Simulation summary

Calculations on Hf6N5 in No. 12 with r2SCAN meta-GGA yield a Hf 5d orbital occupancy per atom of 2.6, a DOS-weighted average of E − E_F over occupied Hf 5d states of -3.98 eV, a N 2p orbital occupancy per atom of 4.1 and a DOS-weighted average of E − E_F over occupied N 2p states of -5.88 eV. With r2SCAN+rVV10, we obtain for Ba2RuAgN in No. 123 a N 2p orbital occupancy per atom of 4.2 and a DOS-weighted average of E − E_F over occupied N 2p states of -3.95 eV. Calculations on ScMgIr2 in No. 123 with r2SCAN meta-GGA yield a Sc 3d orbital occupancy per atom of 1.9, a DOS-weighted average of E − E_F over occupied Sc 3d states of -2.70 eV, an Ir 5d orbital occupancy per atom of 8.3 and a DOS-weighted average of E − E_F over occupied Ir 5d states of -2.37 eV. With r2SCAN+U+rVV10, we obtain for Cs4Mn3InCl12 in No. 229 a Cs 5p orbital occupancy per atom of 6.0, an occupied Cs 5p band center relative to the valence band maximum of -8.46 eV, a Mn 3d orbital occupancy per atom of 5.2, an occupied Mn 3d band center relative to the valence band maximum of -4.66 eV, an In 5s orbital occupancy per atom of 1.3 and an occupied In 5s band center relative to the valence band maximum of -4.27 eV. With r2SCAN meta-GGA, we obtain for hcp technetium in No. 194 a Tc 4d orbital occupancy per atom of 6.1 and a DOS-weighted average of E − E_F over occupied Tc 4d states of -2.65 eV. Calculations on Zn7Ga6 in No. 166 with r2SCAN meta-GGA yield a Zn 3d orbital occupancy per atom of 10, a DOS-weighted average of E − E_F over occupied Zn 3d states of -7.97 eV, a Ga 4s orbital occupancy per atom of 1.5, a DOS-weighted average of E − E_F over occupied Ga 4s states of -5.61 eV, a Ga 4p orbital occupancy per atom of 2.4 and a DOS-weighted average of E − E_F over occupied Ga 4p states of -4.07 eV. With r2SCAN meta-GGA, we obtain for LuCoIr2B2 in No. 65 an Ir 5d orbital occupancy per atom of 7.8, a DOS-weighted average of E − E_F over occupied Ir 5d states of -3.92 eV, a B 2p orbital occupancy per atom of 2.6 and a DOS-weighted average of E − E_F over occupied B 2p states of -4.88 eV. Calculations on Hf4AlC2Bi in No. 187 with r2SCAN meta-GGA yield a Bi 6s orbital occupancy per atom of 1.7, a DOS-weighted average of E − E_F over occupied Bi 6s states of -11.98 eV, a Bi 6p orbital occupancy per atom of 3.4 and a DOS-weighted average of E − E_F over occupied Bi 6p states of -4.04 eV.